DFT results

- bare Cu(111), reaction HfCp(NMe2)3 → Hf(C5H5)(NMe2)2* + NMe2* (HfCp(NMe2)3 = (cyclopentadienyl)tris(dimethylamido)hafnium) at a full inhibitor layer of 1,2,4-triazole (bound by triazole → C2H2N3* + ½ H2; 5.4 per nm²), 1.48 nm² cell: r²SCAN+rVV10 (remark: not checked against measurements; the inhibitors move aside, over an unknown barrier) ΔE, separated reactants → adsorbed products -0.97 eV
- elementary step MoO2Cl* + * → MoO2* + Cl* on tetragonal MoSi2(112) with Si termination: rev-vdW-DF2 (remark: this method puts whole depositions too far uphill; the surface itself rearranges) ΔE of reaction with adsorbates at infinite separation -0.28 eV